Compound, Symmetry, Method, Density ρ [g cm⁻³], E_compound − E_competing phases [meV per atom], Cohesive energy [eV atom⁻¹], Density of states at the Fermi level [per eV per atom]
SeV2, P4/nmm, r2SCAN+rVV10, 6.30, 172, 4.73, 0.51
B2Mo4SiTc, Fmm2, DFT-r2SCAN, 8.88, 28, 6.13, 0.64